rhombohedral YBi₂FeO₆ in R3; r2SCAN+U; Neel temperature 8.3 K; mean field temperature 13 K; Curie Weiss temperature -23 K; magnon bandwidth 1.9 meV; fastest magnon speed 1.4 km/s; slowest magnon speed 0.64 km/s
monoclinic C₁₄H₁₂ClNO in Pc; r2SCAN+rVV10 shifted to the HSE06 gap; onset of direct absorption at 1 per μm 3.45 eV; computed onset above band gap 0.11 eV; onset of direct absorption at 10 per μm 3.46 eV; direct absorption at 589 nm 0.00 per μm; efficiency of an ideal solar cell 0.5 μm thick by direct absorption 1.4 %